DFT results

When a (100)-oriented K2CdGeO4 surface in I-4 (14.7 Å thin film) is calculated with HISS, the calculated energy band gap is 4.49 eV.
We ran HSE12s on Sn_Ge in CoNiGe4 in Fmmm (site fraction 1/16) and found that its D(E) averaged from about 0.4 eV below to about 0.4 eV above E_F is 0.261 states/eV per atom.
We ran GGA-PBEsol on Mn_Ti (11-fold site) in Ti6GeSi2 in P31m (site fraction 1/18) and found that its D(E) averaged from about 0.4 eV below to about 0.4 eV above E_F is 0.729 states/eV per atom, its spin polarisation of the electronic states near the Fermi level is 8.49 %, its total magnetic moment per cell is 1.418 Bohr magnetons and its largest local magnetic moment (spin contribution) is 2.196 Bohr magnetons.
When Li_i^0 in Li2PbF6 (lithium hexafluoroplumbate(IV)) in R3 (calculated in a cell of 36 atoms) is calculated with RS-DDH (remark: doubtful), the calculated widest DOS gap near the Fermi level E_F is 3.719 eV.
We ran HSE on a (100)-oriented La2Pd2Sn surface in P4/mbm (15.6 Å thin film) and found that its vacuum work function is 2.59 eV.
We ran HSE on a (10-10)-oriented Ca3AuSn3Ge2 surface in P-62m (13.0 Å thin film) and found that its D(E) averaged from about 0.2 eV below to about 0.2 eV above E_F is 0.269 states/eV per atom.
When Mg3STe2 in Imm2 is calculated with GW (G0W0@r²SCAN), the calculated energy band gap is 3.56 eV.
When TaGeTe4 in Cmc2_1 is calculated with HSE06+D3(BJ), the calculated energy band gap is 0.00 eV.
We ran r²SCAN on P_C (site 2 of 3) in Ta4TiC5 in R-3m (site fraction 1/20) and found that its D(E) averaged from about 0.4 eV below to about 0.4 eV above E_F is 0.287 states/eV per atom.
When a neutral Y vacancy in YNi2B2C in I4/mmm (30-atom cell, from the pure elements) is calculated with r²SCAN, the formation energy E_f is 4.68 eV.
We ran HSE06+D3(BJ) on ZrTi2Sn2S10 in C2/m (remark: doubtful: it includes the strain energy of another functional's geometry) and found that its ΔH_f is -1.19 eV/atom.
When a (100)-oriented NiCu3 surface in I4/mmm (7.1 Å thin film) is calculated with r²SCAN+rVV10 (remark: doubtful), the D(E) averaged from about 0.2 eV below to about 0.2 eV above E_F is 0.444 states/eV per atom.
When the (010) surface plane of PbTiO3 (lead titanium oxide) in C2/m (5.7 Å thin film) is calculated with r²SCAN+rVV10, the E_surf is 0.87 J m⁻².
When Sb_In^0 (site 1 of 3) in ordered InAs0.4Sb0.6 in C2/m (calculated in a cell of 30 atoms) is calculated with optPBE-vdW, the D(E) averaged from about 0.4 eV below to about 0.4 eV above E_F is 0.505 states/eV per atom.
When Bi_Ti (8-fold site) in Mn5Si3-type pentatitanium trisilicide (site fraction 1/30) is calculated with r²SCAN, the cell parameter a is 7.487 angstrom, the c lattice constant is 5.143 angstrom, the average distance from the dopant site to its 8 nearest neighbors is 2.751 angstrom and the relative change in mean atomic volume is 1.751 %.
We ran rSCAN on Ta2NbN3 in P-6 and found that its D(E) averaged from about 0.4 eV below to about 0.4 eV above E_F is 0.112 states/eV per atom.
When Pd_Au in Au2Cu in I4/mmm (site fraction 1/18) is calculated with HISS (remark: doubtful: the cells may differ in a second way, such as a distortion that only some of them made, so their differences needn't come from the stated change), the D(E) averaged from about 0.4 eV below to about 0.4 eV above E_F is 0.195 states/eV per atom.
When Sn2Te in P2_1/m is calculated with HSE12s+SOC, the D(E) averaged from about 0.4 eV below to about 0.4 eV above E_F is 0.117 states/eV per atom.
When V_N^0 (next to 6 Ti) in Ti3Cr2C2N3 in R-3m (calculated in a cell of 40 atoms) is calculated with GGA-PBEsol, the D(E) averaged from about 0.4 eV below to about 0.4 eV above E_F is 0.598 states/eV per atom, the spin polarisation of the electronic states near the Fermi level is 35.19 %, the total magnetic moment per cell is 12.43 Bohr magnetons and the largest local magnetic moment (spin contribution) is 1.538 Bohr magnetons.
When Ca substituting for Sr in Sr2FeAuO6 in R-3 (1 in 6) is calculated with r²SCAN (remark: not the ground state), the substitutional energy is 0.12 eV.
When V_Sn^0 (site 2 of 2) in ordered Sn0.25Si0.25Ge0.5 in C222 (relative to the pure elements, supercell of 24 atoms) is calculated with MS2 (remark: doubtful: it includes the strain energy of another functional's geometry), the formation energy E_f is 2.86 eV.
When a (110)-oriented L21 TaNi2Al surface (6.3 Å thin film) is calculated with GGA-PBEsol, the vacuum work function is 4.49 eV.
When a (11-20)-oriented KMg2Cd2As3 surface in R-3m (6.6 Å thin film) is calculated with GGA-PBEsol, the VBM depth below vacuum is 4.49 eV.
When SrNiCuSi in P-6m2 is calculated with GGA-PBEsol, the elastic stiffness c33 is 119.0 GPa, the elastic stiffness c44 is 17.77 GPa, the ν_H is 0.284, the polycrystalline longitudinal elastic wave velocity v_l is 4.947 km/s, the polycrystalline shear wave velocity is 2.715 km/s and the Debye temperature from elastic wave velocities is 340.7 K.
When a nanosheet of CoSBr in C2/m (1 layer thick) is calculated with r²SCAN, the calculated energy band gap is 1.18 eV.
When V4CoRh5Pt2 in C2/m is calculated with MACE-MPA-0 (machine-learned potential), the ΔH_f is -0.38 eV/atom.
We ran EAM (force field) on the (10-11) surface of Co2Al3 in R-3m (4.7 Å film) and found that its E_surf is 1.43 J m⁻².
When RuRhCr2P4 in Pm is calculated with MACE-MPA-0 (machine-learned potential) (remark: not the ground state), the shear modulus (VRH average) is 87.33 GPa, the Hill-averaged Young's modulus is 220.8 GPa, the ω_max(Γ) of the simulation cell is 359.5 1/cm, the ν_H is 0.264, the polycrystalline longitudinal elastic wave velocity v_l is 6.285 km/s and the polycrystalline shear wave velocity is 3.558 km/s.
When H_i^0 in Cu3BiS4 in I-42m (calculated in a cell of 32 atoms) is calculated with HSE, the D(E) averaged from about 0.4 eV below to about 0.4 eV above E_F is 0.371 states/eV per atom.
When a film with its surfaces parallel to the (001) planes of Pt2Cu (~11 Å thick, outermost Pt replaced by Pd) is calculated with PBEsol+DMFT, the maximum dynamically screened moment of a d shell in the paramagnetic state is 0.040 Bohr magnetons, the largest instantaneous d-electron local moment is 0.573 Bohr magnetons and the quasiparticle mass enhancement is 1.013.
We ran r²SCAN on V_Pd^0 in ZrPdTe4 in P-3m1 (calculated in a cell of 24 atoms) and found that its D(E) averaged from about 0.4 eV below to about 0.4 eV above E_F is 0.526 states/eV per atom.
When a (100)-oriented LiAgSO4 surface in I-4 (12.7 Å thin film) is calculated with GGA-PBEsol, the VBM depth below vacuum is 6.69 eV.